- bare TiN(100), reaction MoOF4 → MoOF3* + F* at a full inhibitor layer of bis(dimethylamino)dimethylsilane (bound by SiMe2(NMe2)2 → SiC4H12N* + C2H6N*; 1.1 per nm²), 1.78 nm² cell: r2SCAN+rVV10 (remark: its electronic state is in doubt) transition-state Mo–F distance (reacting atoms) 3.02 Å, transition-state Mo–Ti distance (reacting atoms) 2.63 Å, transition-state F–Ti distance (reacting atoms) 2.13 Å
- the aqueous conversion of [Y(C6H5O7)(H2O)5] (dodecahedral, singlet, ligand bound by 1 alcohol OH and 2 carboxyl O, protonated at coordinated alcohol O) to [Y(C6H5O7)(H2O)6] (capped square antiprismatic, singlet, ligand bound by 1 alcohol OH and 2 carboxyl O, protonated at coordinated alcohol O), balanced by liquid water; ligand, in any protonation state: citrate: LC-ωPBE-D3(BJ)/SMD//B3LYP-D4 with no outer waters (remark: not checked against measurements) ΔG° at 25 °C 22.1 kJ/mol
- Si0.5Ge0.5(100)-(2×1), with one H on each dimer atom, etch step (*Ge)Ge(OH)3 + H2O(g) + H2O(g) → *GeH + Ge(OH)4(g) + H2O(g) (H2O breaking the last Ge-Ge back bond, with a second H2O as the proton's relay; once the site has reacted with 2 H2O), 1.22 nm² cell: transition-state theory on r2SCAN+rVV10 (remark: this method missed its lab check on barriers; a higher saddle may lie on the way; a lower path may exist; one random arrangement of the alloy) log10 of the rate coefficient in s⁻¹ for crossing the activation barrier from the adsorbed state, 25 °C -16.5, log10 of the rate coefficient in s⁻¹ for crossing the activation barrier from the adsorbed state, 250 °C -4.5, log10 of the rate coefficient in s⁻¹ for crossing the activation barrier from the adsorbed state, 600 °C 1.9
- organosilicate glass (SiCOH) with CH2 as a quarter of its bridges (modelled as Si32C16O48H32), reaction Si-O + NH3 → Si-NH2 + H-O of one molecule with one Si-O bond, at one 1.62 Å bond picked for a low transition state, with the attacked Si bonded to 4 O, and the leaving O to 2 Si at an angle of 135° to the bond: rev-vdW-DF2 on r2SCAN+rVV10 geometries (remark: not checked against measurements; the glass is a bond-switching model) reactant complex energy with respect to the isolated molecule and the empty glass -0.15 eV
- C36 Laves phase TiCr2, after r2SCAN structural relaxation: LAK average Fermi velocity 3.75 ×10⁵ m/s
- O atom elimination from MoOF3 upon gas-phase electron capture to leave the MoF3⁻ anion: ωB97M-V//ωB97X-D3(BJ) (remark: not checked against measurements; a ground state's spin is unsure) 0 K thermochemical threshold energy 4.61 eV
- amorphous oxide of In and Zn in the atomic ratio 1:1, O atom (bonded to 3 In and 1 Zn; 2.43 Å from the defect) at an O vacancy holding one H (charge -1; as H on metal; the missing O was bonded to 3 In and 1 Zn; nearest metals In at 1.7 Å, In at 2.3 Å, In at 2.5 Å, In at 2.5 Å and Zn at 3.5 Å): r2SCAN (remark: not checked against measurements; a learned potential made the glass; it may ionize in a larger cell; metals trap two of the electrons, and in HSE06 such forms are almost never as stable as charge +1; without the cell's charged background, about 0.2 eV higher per unit of positive charge; with the core hole its sign may differ) O 1s BE shift (initial state only) vs. mean O BE of the defect-free film 0.36 eV, ΔE_B(O 1s, initial state) with respect to the same site in the defect-free cell -0.13 eV
- the reaction [CH3][N]1[SiH]2[N]([CH3])[C]12[CH3]* → cyclo[C(CH3)(NCH3)N(CH3)SiH]* on Ir(111): harmonic transition-state theory on rev-vdW-DF2 (remark: this method missed its lab check on barriers; a pose with a barely broken bond is lower; it probably has a faster way to split; further bonds break past the saddle) log₁₀ of the forward rate constant k_f (s⁻¹) at 200 °C 8.8, log₁₀ of the forward rate constant k_f (s⁻¹) at 300 °C 9.5, log₁₀ of the forward rate constant k_f (s⁻¹) at 400 °C 10.0
- SF6 adsorption complex on an isolated two-dimensional WSe2 single layer, coverage 0.66 × 10¹⁴ cm⁻², molecular state: r2SCAN+rVV10 Q_Bader(adsorbate), net -0.03 e, vacuum level shift upon adsorption -0.03 eV
- otherwise Br-covered Si(001)-2×1, reaction B2H6(g) → BH3* + BH3(g) (dissociative adsorption) at the two atoms of one dimer (bare Si and bare Si), 2.36 nm² cell: r2SCAN+rVV10 interatomic distance of the newly created B-Si bond in the reaction product 2.26 Å
- self-trapped holes (a peroxide at charge +2) in amorphous Ga-Zn oxide (Ga:Zn = 5:1), on atoms within a few Å of an O site at the top of the valence band, originally bonded to Ga at 1.86 Å, Zn at 1.96 Å, Zn at 1.97 Å, Ga at 2.14 Å, Fermi level at the conduction band minimum, against the perfect film: HISS (remark: a learned potential made the glass; not checked against measurements, and a related check on crystals missed; one site in one model) formation energy in charge state +2 5.75 eV
- amorphous Ga-Zn oxide (Ga:Zn = 2:1), Ga atom (neighbours O at 1.87, 1.88 and 1.88 Å; H at 1.66 Å; nearest metal Zn at 2.90 Å; 1.66 Å from the defect) at an O vacancy holding one H (charge 0; as H on metal; the missing O was bonded to 2 Ga and 1 Zn; nearest metals Ga at 1.7 Å, Ga at 2.1 Å, Zn at 2.2 Å, Ga at 3.1 Å and Ga at 3.3 Å): r2SCAN (remark: a learned potential made the glass; it may ionize in a larger cell; this form is never the stable one in HSE06) integrated s spin density within the atom's PAW sphere -0.003 electrons, on-site p spin magnetisation within the PAW radius -0.001 electrons, local d spin magnetization in the PAW sphere 0.003 electrons